r2SCAN meta-GGA predicts that Cr on Nb's site in NbN (P-6m2) has a q_Bader(Cr) of 1.08 e, a Cr site moment, m(Cr) of 0.57 Bohr magnetons, a V_rel of -5.0 Å³, a minimum Cr-N distance of 2.19 angstrom and a minimum Cr-Nb distance of 2.84 angstrom.